Simulation summary

trigonal MgBe2N2(10-11) surface (P-3m1, trigonal), 6.8-Å-thick slab / HISS / valence band maximum below the vacuum level 5.15 eV
ZnPSeS2, neutral selenium-on-sulfur antisite (SeS) in a sheet, 30-atom simulation cell / HISS / valence band maximum below the vacuum level 6.75 eV
monoclinic Pb5SSe3Te(010) surface (Cm, monoclinic), 8.7-Å-thick slab / DFT (PBEsol) / valence band maximum below the vacuum level 4.70 eV
GaAlSSe2 (Cc), (010) surface, 23.0 Å film / HSE12s+SOC / valence band maximum below the vacuum level 6.63 eV